Simulation summary

With r2SCAN+rVV10, we obtain for the reaction O-H* + O-SiH2I* → (O)2SiH2* + HI (later ligand exchange; following O-H* + SiH2I2 → O-SiH2I* + HI; the grafted Si is bonded to one O of the surface) on amorphous InGaZnO₄ with a surface OH concentration of 6.9 per nm² (1.16 nm² surface cell) (remark: not checked against measurements; one patch of a glass that a learned potential made) a reaction energy (to the separated products) of 0.35 eV, a reaction energy (to the adsorbed products, before desorption) of -0.06 eV and a desorption energy of the gaseous product of 0.41 eV.